vacant O site near the boundary between SiO₂ and GaN(1-100), 1.5 Å into the amorphous SiO2 from interface 1, at a site bonded to 2 Si by HSE06 hybrid DFT (remark: one site in one model; a metastable level; a nearby site is lower; a lower state of another sort isn't counted; this method missed its lab check) -> Et − Ev (+1/0), GaN 1.01 eV, E_CBM(GaN) − ε(+1/0) 2.20 eV, (+1/0) charge transition level above the VBM of amorphous SiO₂ 1.95 eV, CTL (+1/0) depth below the a-SiO₂ CBM 5.52 eV
vacant N site near the boundary between Al₂SiO₅ and GaN(0001), 6.1 Å into the GaN from interface 2, the N face, (000-1), of GaN against Al2SiO5, at a site bonded to 4 Ga by r2SCAN meta-GGA (remark: one site in one model; one charge is only metastable; the same calculation in HSE06 missed its lab check) -> Et − Ev (+1/0), GaN 2.68 eV, Et − Ev (+1/-1), GaN 2.65 eV, Et − Ev (0/-1), GaN 2.62 eV
N vacancy in the near-interface region of Si₃N₄ on polar-face GaN, 1.2 Å into the amorphous Si3N4 from interface 1, the Ga face, (0001), of GaN against Si3N4 by HSE06 hybrid DFT (remark: one site in one model; a metastable level; the glass itself may hold the carrier; this method missed its lab check) -> Et − Ev (+2/+1), GaN 0.56 eV
V_O + 2H defect close to the Al₂O₃/GaN(0001) interface, 2.7 Å into the amorphous Al2O3 from interface 1, the Ga face, (0001), of GaN against Al2O3 by HISS (remark: one site in one model; one charge is only metastable; the same calculation in HSE06 missed its lab check) -> Et − Ev (+2/+1), GaN 4.57 eV